- clean InAs(110), etch step *InCl + Cl2(g) → *InCl-Cl + Cl (on 1 As), where Cl is shared with In (Cl2 splitting its Cl-Cl bond; once the site has reacted with 1 Cl2), simulation cell with a 1.57 nm² cross-section parallel to the surface: RPBE//r2SCAN+rVV10 (remark: not checked against measurements; other bonds change too) reaction energy of the same dissociation from separated reactants to the lowest-energy product found (bonding may differ from the equation) -1.72 eV
- clean InP(110) surface, etch step *PH + HCl(g) → Cl (on 1 In) + *PH-H (HCl splitting its H-Cl bond; once the site has reacted with 1 HCl), computational cell spanning 1.47 nm² in the surface plane: HSE06-D3(BJ)//r2SCAN+rVV10 (remark: not checked against measurements; other bonds change too) energy of the same dissociation from the separated reactants to its lowest product found, which may be bonded otherwise than in the equation -0.64 eV